Simulation summary

| Formula | Functional | Remark | E_ads at the step foot (vs. free atom, negative = bound) [eV] |
|---|---|---|---|
| single Cu adatom at an Sn-substituted B-type step of Cu(111), with every second edge atom replaced by Sn | r2SCAN+rVV10 | this method missed its lab check on metal adatoms; the adatom is metastable, as it's lower once it enters or rearranges the surface; the added element's arrangement is assumed | -3.731 |